Simulation summary

B3LYP-D3(BJ) run on tris(dimethylamino)silane (TDMAS) at 180 °C finished: transition-state energy on oxide = 0.24 eV, reaction energy on the oxide surface = -0.83 eV
PySCF (B3LYP, small basis) run on B(CC(F)(F)F)Cl2 (T = 100 °C) finished: transition-state energy on oxide = 0.36 eV, reaction energy on the oxide surface = -0.54 eV, log₁₀(selectivity for oxide) = -4.63